[r²SCAN+rVV10] methylated amorphous SiO2 (a model of SiOCH), with 2.8 Si-CH3 and 1.4 OH per nm², carrying the product of O-H* + Mo(cht)(CO)3 → O-Mo(CO)3(cht·H)*, reaction Mo(CO)3(cht·H)* + H2 → MoH(CO)3(cht·H)* + H* (with that H on an atom that held the fragment), surface cell area 1.45 nm² (remark: not checked against measurements; a higher saddle may lie on the way; one patch of a glass that a learned potential made; the precursor's own reaction is doubtful; the slab may have a lower form): barrier height measured from the adsorbed state = 1.04 eV, transition-state level, with the zero of energy at the separated reactants = 0.97 eV
[HSE06-D3(BJ)//r²SCAN+rVV10] wurtzite CoO(0001) with 5.7 bridging OH per nm² (a model of cobalt's native oxide), carrying the product of MoO2Cl2 → MoO2Cl* + Cl*, reaction MoO2Cl* + H2 → MoHOCl(OH)*, surface cell area 1.40 nm² (remark: not checked against measurements; other bonds change too): barrier height measured from the adsorbed state = 1.83 eV, transition-state level, with the zero of energy at the separated reactants = 1.97 eV, reaction energy to the adsorbed products, relative to the separated reactants = 0.43 eV
[r²SCAN+rVV10] bare C54-TiSi2(001), reaction C2H5O* → C2H4 + OH* at a full inhibitor layer of ethanol (bound by EtOH → C2H5O* + H*; 5.1 per nm²), 1.57 nm² cell (remark: this method missed its lab check on layers' densities and losses; a lower path may exist; the slab has a lower form): energy barrier = 1.69 eV
[rev-vdW-DF2//r²SCAN+rVV10] Si(100)-(2×1), with one H on each dimer atom, carrying the product of Mo(cht)(CO)3 → Mo(cht)(CO)2* + CO, reaction Mo(cht)(CO)2* + H2 → Mo(cht)(CO)(H2)* + CO, surface cell area 1.18 nm² (remark: not checked against measurements; the saddle may be that of another motion): barrier height measured from the adsorbed state = 1.86 eV, transition-state level, with the zero of energy at the separated reactants = 1.80 eV
[r²SCAN+rVV10] bare tungsten(110), reaction CH3S* + H2O → MeSH + OH* at a full inhibitor layer of methanethiol (bound by MeSH → CH3S* + ½ H2; 8.1 per nm²), surface cell area 1.48 nm² (remark: this method missed its lab check on layers' densities and losses; a higher saddle may lie on the way; other bonds change too): barrier height measured from the adsorbed state = 1.52 eV, transition-state level, with the zero of energy at the separated reactants = 1.18 eV
[optB88-vdW//r²SCAN+rVV10] bare platinum(111), reaction Ru(acac)2(CO)2 → Ru(acac)(CO)2* + acac* (Ru(acac)2(CO)2 = bis(acetylacetonato)dicarbonylruthenium), surface cell area 1.67 nm² (remark: r2SCAN+rVV10 missed its lab check on barriers; a higher saddle may lie on the way; its electronic state is in doubt; the adsorbed molecule has a nearly broken bond; the saddle may be that of another motion): barrier height measured from the adsorbed state = 1.02 eV
[rev-vdW-DF2//r²SCAN+rVV10] TiN (100), bare, reaction [C8H18O3P]* + Ru(tmm)(CO)3 → [C8H18O3P]Ru(tmm)(CO)2* + CO (Ru(tmm)(CO)3 = tricarbonyl(trimethylenemethane)ruthenium) at a full inhibitor layer of octylphosphonic acid (bound by OctPO3H2 → PC8H18O3* + ½ H2; 5.0 per nm²), less one molecule per cell,, surface cell area 1.78 nm² (remark: not checked against measurements; from a constrained structure, not a true saddle; its electronic state is in doubt): barrier height measured from the adsorbed state = 4.09 eV
[optB88-vdW//r²SCAN+rVV10] NiSi(010) (bare, space group Pnma, shortest axis b), reaction Hf(NEtMe)4 → Hf(NEtMe)3* + NEtMe* (with further changes of bonds; Hf(NEtMe)4 = tetrakis(ethylmethylamido)hafnium), surface cell area 2.26 nm² (remark: r2SCAN+rVV10 missed its lab check on barriers; other bonds change too; the saddle may be that of another motion; the slab has a lower form): barrier height measured from the adsorbed state = 1.20 eV, transition-state level, with the zero of energy at the separated reactants = -1.31 eV